Simulation summary

1. aqueous ligand substitution [Co(H2O)6]³⁺ + C2H8N2 → [Co(C2H8N2)(H2O)4]³⁺ + 2 H2O, ligand, in any protonation state: ethylenediamine: r2SCAN-D4/SMD//B3LYP-D4 with no outer waters (remark: the same calculation in ωB97M-V/SMD missed its lab check; the method's mean absolute error on like measurements is 8.8 log units) log10 of the stability constant at 25 °C 29.3
2. gas-phase reaction SbMe2(OMe) → SbMe2 + OMe: CCSD(T)//PBE0-D3(BJ) (remark: not checked against measurements) bond dissociation enthalpy (BDE) at 298 K 293.4 kJ mol⁻¹
3. AlMe2Cl adsorbed on bare CoSi2(111), ending in a Si-Co-Si trilayer, molecularly adsorbed at 0.91 per nm²: rev-vdW-DF2 (remark: at best metastable, as a reacted form is lower in r2SCAN+rVV10) d_min(Cl_ads-Si_surf) 2.24 Å
4. α-aluminum(III) oxide (space group No. 167), C_{i}, charge +4, atom: Al with 5 O at 1.70 to 2.01 Å and 1 C at 2.18 Å, 2.2 Å from the defect: PBEsol ΔSCF on r2SCAN geometries (remark: such values missed their lab check, which had only other elements; metastable, as the same atoms form a lower defect) Al 2p core-level shift relative to the perfect crystal 2.20 eV